Computed values

| compound | space group | case | theory | remark | result |
|---|---|---|---|---|---|
| VNbTa2O10 | Pm | - | DFT (PBEsol) | - | unit-cell parameter a 5.580 angstrom; lattice parameter b 3.494 angstrom; lattice parameter c 11.87 angstrom |
| Mo2CoPtSi8 | P2/m | - | DFT-LDA | - | density 6.371 g cm⁻³; average nearest-neighbour interatomic distance 2.356 angstrom; unit-cell parameter a 6.466 angstrom; lattice parameter b 3.676 angstrom; lattice parameter c 7.685 angstrom; angle β between the conventional lattice vectors a and c 106.9 deg |
| Zn2MgO3 | Imm2 | - | revPBE | doubtful: it includes the strain energy of another functional's geometry | heat of formation -1.7 eV atom⁻¹ |
| Ge2WCrTe6 | R3 | sheet, 1 layer | DFT-LDA | - | E_vac − EF 4.8 eV |
| ordered Sb2Se1.5Te1.5 | C2/m | - | PET-OMat-S+D3(BJ) (machine-learned potential) | without LO-TO splitting | highest optical phonon frequency at Γ 184 cm⁻¹ |
| VTiO4(100) surface | P-42_1m | 6.8 Å thick | SevenNet-0 (machine-learned potential) | - | surface energy σ 0.6 J/m2 |
| TaN | P-62m | neutral O interstitial, 36-atom cell | DFT (PBE) | - | displacement d_max of the most displaced host atom 0.077 angstrom |
| TaGaO4 | Cmc2_1 | - | revPBE | doubtful | hole eff. mass (directional harmonic avg.) 1.566 m_e |
| Mo4Ti4C5 | Cm | Mg-for-Ti substitution (site 2 of 3), 1/8 substitution | r2SCAN meta-GGA | - | substitutional energy 1.8 eV |
| PtRhTe4 | C2/m | - | r2SCAN+rVV10 | doubtful: it includes the strain energy of another functional's geometry | heat of formation -0.5 eV atom⁻¹ |
| ordered AlSb0.25As0.75 | P-43m | - | revPBE+D3(BJ) | doubtful: it includes the strain energy of another functional's geometry | mixing enthalpy with respect to F-43m AlSb and F-43m AlAs 26.02 meV/atom |
| WGeSi(100) surface | Cmmm | 9.3 Å thick | DFT (PBE) | - | surface energy σ 1.9 J/m2 |
| rutile-type RuO2(001) surface | - | 20.1 Å thick | DFT (PBEsol) | - | electronic DOS in a window of about ±0.2 eV centered on the Fermi energy 0.510 states/eV per atom |
| BiSb3Te6 | Cm | neutral Bi-on-Sb antisite (site 1 of 3), 30-atom simulation cell | PBE+D3(BJ) | - | computed occupied-unoccupied gap 0.027 eV |
| luzonite-type In0.25Ga0.75P | - | - | GFN1-xTB (tight binding) | - | average volume per atom 23 A^3/atom |
| θ-Al2Cu | I4/mcm | neutral Al-on-Cu antisite, 24-atom cell, Al-rich | PET-OMat-S (machine-learned potential) | - | energy of formation 0.3 eV |